Calculated properties

crystal & case & method & remark & result \\
\hline
fluorine-terminated m-HfO2(-111) with a F surface density of 18.3 nm⁻² & ligand transfer F* + SiBr4 → Br* + SiFBr3, which hands Br to a top Hf atom (originally bonded to 5 F and 3 O), surface area of 1.31 nm² per cell & ωB97M-V//r²SCAN+rVV10 & r2SCAN+rVV10 missed its lab check on barriers; a higher saddle may lie on the way; a lower path may exist; the product has a lower form; the starting site has a lower form; the surface is metastable, as it has a lower form & overall barrier (largest rise from any state to a later one, desorption included) 1.60 eV \\
subsurface O migration toward the (111) surface of Ir & 9 O adatoms per cell (15.5 per nm²), the least tightly bound one going from its lowest-energy absorbed state 2.15–4.3 Å deep to the lowest-energy one up to 2.15 Å deep, the rest staying on the surface & rev-vdW-DF2 & not checked against measurements; a lower route may have been missed; the saddle leads to a state with a displaced host atom & overall barrier (without zero-point energy) 2.44 eV; zero-point correction to the barrier -0.03 eV; rate prefactor (300 °C) 8.7e+12 s⁻¹ \\
α-cristobalite SiO2(101) with 4.9 single silanols per nm² & reaction O-H* + Nb(NtBu)(NEt2)3 → O-Nb(NtBu)(NEt2)2* + HNEt2 (first ligand exchange), 1.63 nm² cell & rev-vdW-DF2//r²SCAN+rVV10 & r2SCAN+rVV10 missed its lab check on barriers; no saddle was found; the barrier from the intact adsorbed state is unknown & overall barrier (largest rise from any state to a later one, desorption included) 0.31 eV \\
hydroxylated bixbyite In2O3(111) (3.4 bridging OH nm⁻²) & reaction O-H* + SiH3(NiPr2) → O-SiH3* + HNiPr2 (first ligand exchange), A = 1.78 nm² per surface cell & ωB97M-V//r²SCAN+rVV10 & r2SCAN+rVV10 missed its lab check on barriers; a barrierless path may exist; a lower path may exist; the path ends above the lowest product, and the step's own rise may be far lower; the saddle may be that of another motion & overall barrier (largest rise from any state to a later one, desorption included) 1.31 eV \\
inward diffusion of N at the Al-terminated Al3Ta(110) surface & the most weakly bound atom of an adsorbed layer of 4.3 N atoms/nm² (3 per cell), with the others left on the surface, from its most stable site on the surface to that up to 2.15 Å deep & BEEF-vdW on rescaled rev-vdW-DF2 geometries & not checked against measurements & overall barrier (without zero-point energy) 1.15 eV \\
clean germanium (100) surface with buckled Ge-Ge dimers and p(2×2) periodicity & etch step (*Ge)2(*GeI)GeI → the surface without it + GeI2(g) (GeI2 leaving, with its neighbour's I; once the site has reacted with 1 I2), surface area of 1.28 nm² per cell & HSE06-D3(BJ)//r²SCAN+rVV10 & r2SCAN+rVV10 missed its lab check on barriers; for the first to leave a perfect terrace; its electronic state is in doubt; the products lie above the transition state; the saddle covers only part of the step & overall barrier (largest rise from any state to a later one, desorption included) 4.66 eV \\
inward diffusion of P at the Si/Ti-terminated Ti5Si3(0001) surface & 2.1 P atoms/nm², from its most stable site up to 2.15 Å deep to that 2.15 to 4.3 Å deep & rev-vdW-DF2 & not checked against measurements & overall barrier (without zero-point energy) 3.42 eV; zero-point correction to the barrier -0.03 eV; rate prefactor (300 °C) 7.9e+12 s⁻¹ \\
out-diffusion of H toward the ferromagnetic Ni(111) surface & 5 H adatoms per cell (10.5 per nm²), the least tightly bound one going from its lowest-energy absorbed state 2.15–4.3 Å deep to the lowest-energy one up to 2.15 Å deep, the rest staying on the surface & RPBE on rescaled rev-vdW-DF2 geometries & not checked against measurements & overall barrier (without zero-point energy) 0.42 eV \\
outward diffusion of F at the N-terminated ε-TaN(10-11) surface & 1.2 F/nm², most stable site at 2.15–4.3 Å depth → most stable site at depth ≤ 2.15 Å & RPBE on rescaled rev-vdW-DF2 geometries & not checked against measurements; the saddle leads to a state with a displaced host atom & overall barrier (without zero-point energy) 2.16 eV \\
fluorinated wurtzite ZnO(10-10), with 11.9 F per nm² & ligand transfer F* + CH3COCl → Cl* + CH3COF, which hands Cl to a top Zn atom (originally bonded to 4 F and 1 O), 1.34 nm² cell & rev-vdW-DF2//r²SCAN+rVV10 & r2SCAN+rVV10 missed its lab check on barriers; a higher saddle may lie on the way; a more strongly bound state lies off this path; the barrier may be largely the molecule's release from another site; the surface is metastable, as it has a lower form & overall barrier (largest rise from any state to a later one, desorption included) 0.48 eV \\
fluorinated α-Al2O3(0001), with 5.1 terminal F and 5.1 bridging F per nm² & etch step *AlF2 + *O + HF(g) + HF(g) → *AlF2-F + *O-H + HF(g) (HF splitting its H-F bond over AlF2 and O, with a second HF as the proton's relay), 1.37 nm² cell & rev-vdW-DF2//r²SCAN+rVV10 & not checked against measurements; a barrierless path may exist; a better way to the gas may need less; a higher saddle may lie on the way; other bonds change too; the molecule first splits at other atoms; the saddle covers only a later part of the step & overall barrier (largest rise from any state to a later one, desorption included) 1.11 eV \\
LiF surface with (100) orientation & ligand transfer F* + SiCl3(CH3) → Cl* + SiFCl2(CH3), which hands Cl to a top Li atom (originally bonded to 5 F), surface area of 1.18 nm² per cell & ωB97M-V//r²SCAN+rVV10 & r2SCAN+rVV10 missed its lab check on barriers; a lower path may exist; the product has a lower form & overall barrier (largest rise from any state to a later one, desorption included) 1.80 eV \\